- ZnCdS2 (space group Pmc21), (1 1 0) facet, thickness t = 3.4 Å: N12 (remark: doubtful: it includes the strain energy of another functional's geometry) specific surface energy 0.22 J m⁻²